Calculated properties

Q: What does HSE06 hybrid DFT give for Be4TeS3 (Pmn21)?
A: The formation energy is -1.0 eV per atom.

Q: What does r2SCAN meta-GGA give for LaPtHg6 (Cmmm, #65)?
A: The net magnetic moment is 0.0 μB per atom.

Q: What does HSE06 hybrid DFT give for La4Cu3RhO12 (P21/c, #14)?
A: The theoretical band gap is 1.0 eV.

Q: What does r2SCAN meta-GGA give for the (321) CaSc3Rh8Ga4 surface (Pm-3m, #221)?
A: The surface energy is 1.8 J/m².

Task: estimate the r2SCAN+rVV10 result for the (001) surface of FrLi3Al8Sb4Te8 (I-4m2).
Answer: semilocal ionisation energy 1.74 eV and semilocal electron affinity 0.30 eV

Q: What does r2SCAN meta-GGA give for Ag2Hg2SiTeSe2S2 (C2, #5)?
A: The theoretical least direct gap is 0.78 eV.

Q: What does RPBE give for the (112) TaMnAl6 surface (P4/mmm, #123) (slab: large)?
A: The adsorption energy of H by RPBE is -0.39 eV.

Task: estimate the r2SCAN meta-GGA result for UPtGe (R3m, #160).
Answer: formation energy -0.7 eV per atom

Task: estimate the r2SCAN meta-GGA result for Pd3Cu (P-3m1, #164).
Answer: shear modulus 56 GPa and Young's modulus 152 GPa

Task: estimate the r2SCAN+rVV10 result for GdIn11Ge6Te35Se (P1, #1).
Answer: formation energy -0.2 eV per atom

Q: What does r2SCAN meta-GGA give for the (31-2) Mg9Zn2GaSe12 surface (Cm, #8)?
A: The surface energy is 0.5 J/m².

Q: What does r2SCAN meta-GGA give for the (0001) surface of Ti3Ga2N2 (P63/mmc)?
A: The work function is 4.3 eV.

Q: What does r2SCAN+rVV10 give for Os3Ga2Sb5 (I-43m)?
A: The volume is 19 Å³ per atom.

Task: estimate the r2SCAN meta-GGA result for the (01-18) surface of ThNiCu2 (R-3m) (no spin).
Answer: surface energy 1.4 J/m²

Q: What does r2SCAN meta-GGA give for BaAg35 (P-6m2, #187)?
A: The formation energy is 0.0 eV per atom.

Task: estimate the r2SCAN meta-GGA result for the (100) Y4CoIr3Al4 surface (Pm, #6).
Answer: surface energy 1.5 J/m²